We ran DFT (r2SCAN) on an O atom (bonded to 3 In and 1 Ga; 2.92 Å from the defect) at an O vacancy (charge 0; the missing O was bonded to 2 In and 1 Ga; nearest metals In at 1.5 Å, Ga at 1.7 Å, In at 2.5 Å, Zn at 3.2 Å and In at 3.5 Å) in amorphous InGaZnO4 of low density (5.53 g/cm³) (remark: not checked against measurements; a learned potential made the glass; with the core hole its sign may differ) and found that its initial-state chemical shift of the O 1s binding energy from its mean in the defect-free film is -0.02 eV and its O 1s BE shift (initial state only, same atom, defective minus pristine) is -0.11 eV.